First-principles data

vdW-DF2 gives alpha-MoO3 (Pnma) a directionally averaged hole effective mass (harmonic mean) of 1.728 m_e. PBEsol+D3 gives Na2ZnGeO4 (C2221) (remark: doubtful) a directionally averaged hole effective mass (harmonic mean) of 6.884 m_e. GGA-PBEsol gives a sheet of Pb3Bi5SbTe12 a directionally averaged hole effective mass (harmonic mean) of 0.252 m_e. PBE+D3(BJ) gives Bi4Sb4S6Te5Se (Pm) a directionally averaged hole effective mass (harmonic mean) of 1.782 m_e and a Bi2Sb2S3Se3–Bi2Sb2S3Te3 mixing energy (Cm endmembers as reference) of 6.094 meV per atom.